1. Ru substituting for Sc at the coincidence interface of Al3Sc(111) with N-terminated wurtzite AlN(000-1), one solute atom per 1.16 nm², matched at 4:13 surface cells, rotated by 13.9°, AlN strained by 3.2% and 3.2%: r2SCAN meta-GGA (remark: not checked against measurements; an idealized interface, with no sites tried inside the AlN; the fracture surfaces are metastable; the conductor would break within itself first) energy to move a solute from a substitutional site in bulk Al3Sc to the Al3Sc fracture surface (negative if bound) -1.63 eV